Computed values

compound  space group  case  functional  remark  result
Al5Mo  R-3c  0.2 atomic percent excess molybdenum  RPBE + dilute-defect thermodynamics  the same calculation in r2SCAN missed its lab check on diffusion in compounds; a lower path may exist  effective diffusion activation energy, interstitial Al, c direction, 300 °C, including formation and migration contributions 5.02 eV; effective diffusion activation energy, interstitial Mo, c direction, 300 °C, including formation and migration contributions 5.03 eV
RhAl  Pm-3m  0.2 at.% excess Al  RPBE + dilute-defect thermodynamics  the same calculation in r2SCAN missed its lab check on diffusion in compounds; a lower path may exist  Ea = E_f + Em for diffusion by the Al interstitial mechanism at 300 °C, effective value 6.60 eV
HfAl  Cmcm  0.2 atomic percent excess hafnium  PBEsol + dilute-defect thermodynamics  the same calculation in r2SCAN missed its lab check on diffusion in compounds  effective Arrhenius activation energy at 300 °C for interstitial diffusion of Al along [010], defect formation included 5.14 eV